Calculated properties

AlGa$_{3}$P$_{4}$ (P$\bar{4}$3m), Mo in an interstitial position (Mo$_{i}$), chemically ordered alloy / DD-RSH-CAM (remark: a lower state may be missing; a further charge may be stable; this method missed its lab check) / lowest stable charge state 0.00 e